First-principles data

Q: What does SevenNet-l3i5 (machine-learned potential) give for CuSi2P3 in Cm?
A: The atomic volume is 17.8 Å3/atom.

Task: estimate the r2SCAN meta-GGA result for Sr4Au4BiSb in P4/m, tetragonal.
Answer: atomic volume 28.3 Å3/atom

Task: estimate the PET-OMat-S (machine-learned potential) result for ordered BaSb0.25As0.75 in P1, triclinic.
Answer: atomic volume 36.2 Å3/atom

Task: estimate the r2SCAN meta-GGA result for Y3Mg2Ga in C2/m, monoclinic.
Answer: atomic volume 25.6 Å3/atom